1. MgY2HfO6 (P21/c): MACE-MPA-0 (machine-learned potential) atomic volume 12.4 Å3/atom
2. TaTiCo4Al10 (C2/m): HISS atomic volume 13.7 Å3/atom